Within the study of adsorption in HSE06+D4 (starting from r2SCAN's structures), the (211) surface of cubic BaSnO3 (Pm-3m) is found to have an adsorption energy of H by HSE06+D4 of -0.73 eV.
Within the study of adsorption in HSE06+D4 (starting from r2SCAN's structures), the (110) face of monoclinic Cd2V2O7 (C2/m) is found to have an adsorption energy of H by HSE06+D4 of -0.355 eV.
The (100) face of monoclinic CaNi3Sb2 (C2/m) was studied in the study of adsorption in HSE06+D4 (starting from r2SCAN's structures) (remark: on one of two sides that nearly tie), where its adsorption energy of H by HSE06+D4 equals -0.49 eV and its adsorption energy of H less that of CH3 by HSE06+D4 equals -1.20 eV.
Within the study of adsorption in HSE06+D4 (starting from r2SCAN's structures), the (010) face of orthorhombic Ti3MoIr2 (Cmmm) is found to have an adsorption energy of H by HSE06+D4 of -1.14 eV.
The (11-21) face of C40 NbGe2 was studied in the study of adsorption in HSE06+D4 (starting from r2SCAN's structures), where its adsorption energy of H by HSE06+D4 equals -0.20 eV, its adsorption energy of S by HSE06+D4 equals -1.74 eV and its adsorption energy of H less that of S by HSE06+D4 equals 1.54 eV.
The (0001) face of hexagonal Hf3ZnC2 (P63/mmc) was studied in the study of adsorption in HSE06+D4 (starting from r2SCAN's structures), where its adsorption energy of H by HSE06+D4 equals -1.65 eV, its adsorption energy of N by HSE06+D4 equals -3.13 eV and its adsorption energy of H less that of N by HSE06+D4 equals 1.48 eV.
Within the study of adsorption in HSE06+D4 (starting from r2SCAN+rVV10's structures), the (0001) surface of BaPb3O4 (P-3m1) (remark: at this coverage) is found to have an adsorption energy of H by HSE06+D4 of -0.38 eV.
The (102) face of stannite-type Cu2CdGeTe4 was studied in the study of adsorption in HSE06+D4 (starting from r2SCAN+rVV10's structures) (remark: at this coverage), where its adsorption energy of H by HSE06+D4 equals -0.22 eV.
Within the study of adsorption in HSE06+D4 (starting from r2SCAN's structures), the (10-14) face of rhombohedral Hf2CN (R-3m) is found to have an adsorption energy of H by HSE06+D4 of 0.19 eV, an adsorption energy of S by HSE06+D4 of -1.38 eV and an adsorption energy of H less that of S by HSE06+D4 of 1.57 eV.
The (100) face of cubic Ti3TaC4 (Pm-3m) was studied in the study of adsorption in HSE06+D4 (starting from r2SCAN's structures), where its adsorption energy of H by HSE06+D4 equals -0.39 eV, its adsorption energy of N by HSE06+D4 equals 0.00 eV and its adsorption energy of H less that of N by HSE06+D4 equals -0.40 eV.
Within the study of adsorption in HSE06+D4 (starting from r2SCAN's structures), the (010) face of orthorhombic BaInAlTe4 (I222) (slab: large) is found to have an adsorption energy of H by HSE06+D4 of 1.33 eV.
Within the study of adsorption in HSE06+D4 (starting from r2SCAN's structures), the (0001) face of MAX-phase Zr2GaC is found to have an adsorption energy of H by HSE06+D4 of -1.689 eV.
Within the study of adsorption in HSE06+D4 (starting from r2SCAN's structures), the (110) face of orthorhombic Mg2ZnO3 (Cmc21) (remark: at this coverage) is found to have an adsorption energy of H by HSE06+D4 of 0.765 eV.
The (100) face of orthorhombic Sr2IrSi (Pnma) was studied in the study of adsorption in HSE06+D4 (starting from r2SCAN's structures), where its adsorption energy of H by HSE06+D4 equals -0.79 eV, its adsorption energy of CO by HSE06+D4 equals -2.48 eV and its adsorption energy of H less that of CO by HSE06+D4 equals 1.69 eV.
Within the study of adsorption in HSE06+D4 (starting from r2SCAN's structures), the (201) face of monoclinic Pd2Cu5 (C2/c) is found to have an adsorption energy of H by HSE06+D4 of -0.38 eV, an adsorption energy of CO by HSE06+D4 of -1.44 eV and an adsorption energy of H less that of CO by HSE06+D4 of 1.06 eV.
The (131) face of monoclinic Ti3ON (C2/m) was studied in the study of adsorption in HSE06+D4 (starting from r2SCAN's structures), where its adsorption energy of H by HSE06+D4 equals -0.92 eV.
Within the study of adsorption in HSE06+D4 (starting from r2SCAN's structures), the (310) face of tetragonal ScZr4N4 (I4/m) is found to have an adsorption energy of H by HSE06+D4 of -0.77 eV.
The (010) face of orthorhombic AlSbO4 (Cmmm) was studied in the study of adsorption in HSE06+D4 (starting from r2SCAN's structures) (remark: at this coverage), where its adsorption energy of H by HSE06+D4 equals 1.234 eV.
Within the study of adsorption in HSE06+D4 (starting from r2SCAN's structures), the (110) face of chalcopyrite ZnSiAs2 is found to have an adsorption energy of H by HSE06+D4 of -0.08 eV.
The (10-11) face of hexagonal TaB2 was studied in the study of adsorption in HSE06+D4 (starting from r2SCAN's structures), where its adsorption energy of H by HSE06+D4 equals -0.12 eV.
The (112) face of tetragonal LaRh2Al2 (P4/nmm) was studied in the study of adsorption in HSE06+D4 (starting from r2SCAN's structures), where its adsorption energy of H by HSE06+D4 equals -1.02 eV, its adsorption energy of S by HSE06+D4 equals -2.47 eV and its adsorption energy of H less that of S by HSE06+D4 equals 1.44 eV.
Within the study of adsorption in HSE06+D4 (starting from r2SCAN's structures), the (103) surface of PrNi2Si2 (I4/mmm) is found to have an adsorption energy of H by HSE06+D4 of -0.68 eV, an adsorption energy of CO by HSE06+D4 of -1.52 eV and an adsorption energy of H less that of CO by HSE06+D4 of 0.83 eV.
The (20-1) face of monoclinic Hf2CuGe2 (C2/m) was studied in the study of adsorption in HSE06+D4 (starting from r2SCAN's structures), where its adsorption energy of H by HSE06+D4 equals -0.69 eV, its adsorption energy of CO by HSE06+D4 equals -1.25 eV and its adsorption energy of H less that of CO by HSE06+D4 equals 0.56 eV.
Within the study of adsorption in HSE06+D4 (starting from r2SCAN's structures), the (010) face of monoclinic Ag2MgSiS4 (Pc) (slab: large) (remark: at this coverage) is found to have an adsorption energy of H by HSE06+D4 of 1.42 eV.
The (110) surface of Nb (Im-3m) was studied in the study of adsorption in HSE06+D4 (starting from r2SCAN's structures), where its adsorption energy of H by HSE06+D4 equals -1.15 eV, its adsorption energy of N by HSE06+D4 equals -2.65 eV and its adsorption energy of H less that of N by HSE06+D4 equals 1.50 eV.
The (100) surface of HfTiN (Cmmm) was studied in the study of adsorption in HSE06+D4 (starting from r2SCAN's structures), where its adsorption energy of H by HSE06+D4 equals -1.26 eV, its adsorption energy of N by HSE06+D4 equals -2.38 eV and its adsorption energy of H less that of N by HSE06+D4 equals 1.13 eV.
The (0001) face of rhombohedral Li3Ni2In3 (R3m) was studied in the study of adsorption in HSE06+D4 (starting from r2SCAN's structures), where its adsorption energy of H by HSE06+D4 equals -0.97 eV, its adsorption energy of CO by HSE06+D4 equals -2.13 eV and its adsorption energy of H less that of CO by HSE06+D4 equals 1.16 eV.
Within the study of adsorption in HSE06+D4 (starting from r2SCAN's structures), the (11-2) face of monoclinic TiNb5C4 (C2/m) is found to have an adsorption energy of H by HSE06+D4 of -1.28 eV, an adsorption energy of N by HSE06+D4 of -4.47 eV and an adsorption energy of H less that of N by HSE06+D4 of 3.186 eV.
The (0001) surface of 1T-ZrS2 (P-3m1) was studied in the study of adsorption in HSE06+D4 (starting from r2SCAN+rVV10's structures) (remark: at this coverage), where its adsorption energy of H by HSE06+D4 equals 0.92 eV.
The (210) surface of NbCoB2 (Pnma) was studied in the study of adsorption in HSE06+D4 (starting from r2SCAN's structures), where its adsorption energy of H by HSE06+D4 equals -1.06 eV.
Within the study of adsorption in HSE06+D4 (starting from r2SCAN+rVV10's structures), the (11-20) face of rhombohedral ordered Ga0.5Al0.5Sb (R3m) (remark: at this coverage) is found to have an adsorption energy of H by HSE06+D4 of 0.43 eV.
Within the study of adsorption in HSE06+D4 (starting from r2SCAN's structures), the (100) face of tetragonal Li2TeO4 (P4122) is found to have an adsorption energy of H by HSE06+D4 of -0.04 eV.